compound & symmetry & case & theory & result \\
\hline
Mg2Si5N8 & Cc & - & HSE06 & theoretical Eg^dir 4.78 eV \\
BaY2Te3 & P-3m1 & - & r2SCAN & polarised reflectance contrast ΔR at 555 nm 3 points \\
NaTaO2 & P-6m2 & - & r2SCAN & net magnetic moment μ 0.00 μB per atom \\
Sc6VB8N3 & P-3m1 & - & r2SCAN & net magnetic moment μ 0.00 μB per atom \\
BeNb2O4 & P63/mmc & - & r2SCAN & ρ_calc 5.88 g/cm^3; energy relative to competing phases 121 meV atom⁻¹; cohesive energy per atom 6.58 eV atom⁻¹ \\
Na2N2O3 & P-1 & gap: HSE06, wavelength: 589, thickness: 500 & an independent-particle absorption spectrum (r2SCAN+rVV10, shifted to HSE06's gap) & theoretical absorption onset relative to the band gap 0.03 eV; real part of the complex refractive index at 589 nm 1.73; optical anisotropy Δn (589 nm) 0.614 \\
Ba4HfBi4 & P-43n & - & r2SCAN+rVV10 & net magnetic moment μ 0.00 μB per atom \\
Cu2HgO2 & P4_12_12 & temperature: 600, bands: hse06, carriers: holes, doping: 19 & phonons at Γ and the response to a field (r2SCAN+U) & static dielectric constant εs (AMSET input) 9.8; effective energy of the polar optical phonons 31 meV \\
Pd7Ga2O10 & P2/m & - & r2SCAN & ρ_calc 7.62 g/cm^3; energy relative to competing phases 36 meV atom⁻¹; cohesive energy per atom 4.23 eV atom⁻¹; Fermi-level density of states 0.14 per eV per atom \\
Mg6WO8 & Cmmm & - & HSE06 & theoretical band-gap energy 1.65 eV \\
Nd2MgO3 & Immm & spin-orbit: if heavy & r2SCAN with the coupling to phonons & linear specific heat coefficient γel (r2SCAN, incl. any SOC correction) 1.48 mJ/(mol K²) \\
Ca3GaN & Pm-3m & (111) slab & r2SCAN & γ_surf 0.80 J/m² \\